compound  case  method  remark  result
Ga_Si at the abrupt SiO2/Si(111) interface  0.49×10¹⁴ per cm²  r²SCAN  a nearly equal site gives another shift; includes band bending; an idealized interface; this method failed its lab check  ΔV_dopant (electron energy, SiO2 − Si) 0.05 eV
Fd-3m PrPt2(100) deposited on P4/nmm WO3(001)  -  r2SCAN+rVV10 with HSE06 band edges  this method failed a lab check: a barrier's change between two metals on one substrate; 4f levels left out  electron barrier height -0.75 eV; hole barrier height 2.41 eV